DFT results

formula & theory & remark & result \\
\hline
amorphous Si$_{0.63}$Al$_{0.27}$B$_{0.1}$O$_{1.81}$ & r2SCAN+rVV10 & a learned potential made the glass & electronic dielectric constant ε$_{el}$ 2.26; static dielectric constant 4.59 \\
amorphous Ta$_{0.44}$Al$_{0.26}$Si$_{0.2}$Ti$_{0.1}$O$_{2.09}$ & DFT (r2SCAN) & a learned potential made the glass & formation energy per atom (ΔE$_{f}$) -2.993 eV atom⁻¹ \\